Calculated properties

| Formula | Case | Theory | Remark | n-type Schottky barrier shift at the top interface with respect to the stoichiometric case [eV] |
|---|---|---|---|---|
| polar Pca2_1 Hf0.5Zr0.5O2(001) slab between the Ti faces of two TiN(111) electrodes shorted together | 8 cation planes thick, ordered alloy, rock-salt TiN strained to fit the film, abrupt single-domain model, polarization counted from cubic fluorite, with 1/6 O added for each outermost cation at its top interface, polarized away from the top interface | RPBE on r²SCAN+rVV10 geometries | not checked against measurements; the film became distorted at an interface; the reference film became distorted at an interface | -0.05 |
| a shorted capacitor of polar (Pca21) Hf0.5Zr0.5O2 (111) between Ru(0001) electrodes | 6 cation planes thick, ordered alloy, hcp Ru strained to fit the film, abrupt single-domain model, polarization counted from cubic fluorite, with Y in place of all the outermost cations and 1/2 O removed for each outermost cation at its top interface, polarized away from the top interface | RPBE on r²SCAN+rVV10 geometries | not checked against measurements | 0.68 |
| a shorted capacitor of wurtzite Al0.67Sc0.33N (0001) between Ti-ended TiN(111) electrodes | 8 cation planes thick, ordered alloy with zigzag chains of the rarer cation, rock-salt TiN strained to fit the film, abrupt single-domain model, with 1 N added for each outermost cation at its top interface, polarized away from the top interface | TASK on r²SCAN+rVV10 geometries | not checked against measurements; the electrode is strained by up to 5.6%; an electrode reconstructed | 1.53 |
| tetragonal-phase (P4mm) BaTiO3(001) with SrO-terminated SrRuO3(001) top and bottom contacts shorted together | 17 cation planes thick, ending in TiO2, cubic perovskite SrRuO3 strained to fit the film, abrupt single-domain model, with Hf in place of all the outermost cations at its top interface, polarized toward the top interface | RPBE on r²SCAN+rVV10 geometries | not checked against measurements; a band edge may be pinned at the Fermi level | -0.03 |
| tetragonal-phase (P4mm) PbTiO3(001) with RuO2-terminated SrRuO3(001) top and bottom contacts shorted together | 17 cation planes thick, ending in PbO, cubic perovskite SrRuO3 strained to fit the film, abrupt single-domain model, with Sr in place of all the outermost cations at its top interface, polarized toward the top interface | r²SCAN+rVV10 | not checked against measurements; carriers spilled into the film in r2SCAN+rVV10, so barriers and fields reflect a pinned band edge, not the interface; a band edge is near the Fermi level in r2SCAN+rVV10, so carriers may spill into the film in the reference capacitor | -0.33 |
| wurtzite Al0.67Sc0.33N(0001) capacitor with short-circuited Pt(111) electrodes | 8 cation planes thick, ordered alloy with zigzag chains of the rarer cation, fcc Pt strained to fit the film, abrupt single-domain model, with 1/3 H added for each outermost cation at its top interface, polarized away from the top interface | LDA on r²SCAN+rVV10 geometries | not checked against measurements | 0.16 |
| a shorted capacitor of polar (Pca21) Hf0.5Zr0.5O2 (001) between Mo(110) electrodes | 8 cation planes thick, ordered alloy, bcc Mo strained to fit the film, abrupt single-domain model, polarization counted from cubic fluorite, with 1/2 O removed and 1/2 N added for each outermost cation at its top interface, polarized away from the top interface | TASK on r²SCAN+rVV10 geometries | not checked against measurements | -0.12 |
| wurtzite Al0.67Sc0.33N(0001) capacitor with short-circuited Al(111) electrodes | 8 cation planes thick, ordered alloy with zigzag chains of the rarer cation, fcc Al strained to fit the film, abrupt single-domain model, with 1/3 H added for each outermost cation at its top interface, polarized away from the top interface | PBEsol on r²SCAN+rVV10 geometries | not checked against measurements; an electrode reconstructed; an electrode reconstructed in the reference capacitor | 0.04 |
| a shorted capacitor of polar (Pca21) Hf0.5Zr0.5O2 (001) between W(110) electrodes | 8 cation planes thick, ordered alloy, bcc W strained to fit the film, abrupt single-domain model, polarization counted from cubic fluorite, with 1/2 O removed and 1/2 F added for each outermost cation at its top interface, polarized away from the top interface | LDA on r²SCAN+rVV10 geometries | not checked against measurements | -0.24 |
| metal-ferroelectric-metal stack of (001)-oriented P4mm PbTiO3 and Pt(001) electrodes at zero bias | 17 cation planes thick, ending in PbO, fcc Pt strained to fit the film, abrupt single-domain model, with La in place of all the outermost cations at its top interface, polarized away from the top interface | LDA on r²SCAN+rVV10 geometries | not checked against measurements; a band edge is near the Fermi level in r2SCAN+rVV10, so carriers may spill into the film | 0.41 |
| ferroelectric orthorhombic (Pca2_1) Hf0.5Zr0.5O2(001) sandwiched between short-circuited Si-terminated CoSi2(001) electrodes | 8 cation planes thick, ordered alloy, fluorite-type CoSi2 strained to fit the film, abrupt single-domain model, polarization counted from cubic fluorite, with 1 O removed for each outermost cation at its top interface, polarized toward the top interface | LDA on r²SCAN+rVV10 geometries | not checked against measurements; the electrode is strained by up to 5.1% | -0.82 |